Calculated properties

With r2SCAN, we obtain for H/Ge1Si1/Br (ε = −1%, n_e = 1.25×10¹³ cm⁻²) a Stark contribution to the band-gap shift of 35 meV and a capacitance-equivalent SiO₂ thickness of 1.70 nm.